Calculations on actinium tin nitride (Ac3SnN) [Pm-3m, No. 221] with r2SCAN+rVV10 yield a field gradient Vzz (Ac) of -59.0 ×10²¹ V/m², a field gradient's asymmetry (Ac) of 0.00, a field gradient Vzz (Sn) of 0.00 ×10²¹ V/m² and a field gradient Vzz (N) of 0.00 ×10²¹ V/m².
Calculations on SrCrCoP2 [I-4m2] with DFT-r2SCAN yield an electrons per atom (filled shells, Cr 3d) of 5.2, a band centre from the Fermi level (filled shells, Cr 3d) of -2.38 eV, an electrons per atom (filled shells, Co 3d) of 8.0, a band centre from the Fermi level (filled shells, Co 3d) of -1.90 eV, an electrons per atom (filled shells, P 3p) of 4.1 and a band centre from the Fermi level (filled shells, P 3p) of -3.88 eV.
Calculations on Na3CmI6 [C2] with r2SCAN+rVV10 yield a site moments (Cm) of 6.83 μB.
With r2SCAN+rVV10, we obtain for barium zinc oxide (Ba3ZnO) [Pm-3m, No. 221] a volume of 32.0 Å³ per atom.